We ran HSE06 (VASP, on relaxed structures, test path: True) on P migration along the O–Si⁴⁺–O path in a-SiO2 (model A, around site 1, Si–O–Si angles 119° and 138°) and found that its final-state energy relative to the initial state of the hop is 0.152 eV and its hopping barrier is 2.01 eV.

We ran LDA (VASP, on a learned potential's structure) on the S-segregated Σ13(134) copper grain boundary (interstitial position 1) and found that its E_seg per defect is -0.689 eV and its grain boundary energy (GBE) is 0.698 J/m2.

We ran r²SCAN (our DFT code, on a learned potential's structure, coarse mesh, grain ang: 14, relaxed ang: 10) on a (20-23) GB in Ru with interstitial C at site 3, S substituting for Ru at the expanded site and the Ru atom at the compressed site removed and found that its E_seg per defect is -1.52 eV and its grain boundary energy (GBE) is 0.934 J/m2.

When the B hop along Si2+–O–Si4+ (Si(001)/SiO2 interface, model B, crossing 28, θ(Si–O–Si) = 158°, ε = -5.0%) is calculated with PET-MAD (a learned potential), the defect formation energy E_form, taking the atom in crystalline silicon as the reference is 1.61 eV and the final-state energy relative to the initial state of the hop is -0.014 eV.

When O on Zr(0001) exposed to 1 L O2 at 300 K is calculated with kinetic Monte Carlo on BEEF-vdW (Quantum ESPRESSO), the θ_O is 0.34 ML.

We ran r²SCAN (VASP, relaxed) on a-Ti0.50Si0.50/Si (contact sample 14, dopant: As_Si, plane 3, site 1, NN: 4 Si) and found that its ΔE_seg (bulk reference) is -0.318 eV, its Φ_Bn shift is -0.123 eV and its volume expansion caused by the dopant is 6.26 Å3.

When the In(CH3) + H3Si–Cl insertion reaction is calculated with MP2 (PySCF, basis: jun-cc-pV(Q+d)Z), the complex binding energy is 14.80 kJ mol⁻¹, the energy barrier of the insertion reaction is 59.61 kJ mol⁻¹ and the ΔE_rxn is -58.65 kJ mol⁻¹.

When a +1.5% strained Ni/Ni/Co(0001) slab with adsorbed O atoms is calculated with HSE06 (our DFT code), the ΔE_ads(O, θ = 1/4 ML) is -2.07 eV and the work-function change Δφ at 1/4 monolayer is 1.28 eV.

When oxygen on a monolayer of Al on Mg on Al(111) at +10.8% strain is calculated with PET-MAD (a learned potential), the ΔE_ads(O, θ = 1/4 ML) is -5.27 eV, the differential O chemisorption energy (1/4 → 1/2 ML) is -5.65 eV, the differential O adsorption energy from 1/2 to 1 ML is -6.39 eV and the ν_⊥(O) at 1/4 ML is 324 cm⁻¹.

We ran PET-MAD (a learned potential, unrelaxed) on the tin dopant replacing silicon at film site 7, next to 6 Ti and 1 Si atoms, in sample 3 of an amorphous Ti0.62Si0.38 contact to silicon and found that its ΔE_seg (bulk reference) is 0.027 eV.

We ran PET-MAD (a learned potential) on N hopping along Si³⁺-CH2(for O)-Si³⁺ at a rough Si(001)/SiO2 interface (across 21: Si-O-Si 146°) at +5.0% strain and found that its defect formation energy E_form, taking the atom in crystalline silicon as the reference is -0.0851 eV and its hopping barrier is 0.969 eV.

We ran the mean of r²SCAN and BEEF-vdW on O on Ti(0001) exposed to 10 L O2 at 450 K and found that its chemisorption energy of the last oxygen atoms added is -5.80 eV and its average O adsorption energy is -5.93 eV.

We ran PET-MAD (a learned potential) on B hopping along Si²⁺-N(for O)-Si⁴⁺ at a Si(001)/SiO2 interface, model A (across 21: Si-O-Si 148°) and found that its final-state energy relative to the initial state of the hop is 0.534 eV and its hopping barrier is 1.78 eV.

We ran r²SCAN (VASP, relaxed) on a-Ti0.50Si0.50/Si (contact sample 17, dopant: S_Si, plane 5, site 1, NN: 4 Si) and found that its ΔE_seg (bulk reference) is -0.218 eV, its Φ_Bn shift is -0.722 eV and its volume expansion caused by the dopant is -0.0669 Å3.

We ran PET-MAD (a learned potential, unrelaxed) on Sb for Si in plane 2 (site 3, with 2 Ti and 4 Si as neighbours) at a contact of amorphous Ti0.50Si0.50 on Si, sample 14 and found that its ΔE_seg (bulk reference) is -0.639 eV.

We ran OrbMol (a learned potential, on PBE0 structures) on F3Si-OSiH3 and found that its silicon–oxygen bond energy is 6.170 eV and its reaction energy with atomic fluorine is -0.641 eV.